DFT results

## diamond cubic silicon, (As_Si–V_Si) defect complex, net spin 1 μB at charge 0 and 0 μB at charge -1
r²SCAN results
remark: the spin is unsure; a lower electronic state was found; such values missed their lab check
emission bandwidth at 0 K for hole capture by a center of charge -1: 0.07 eV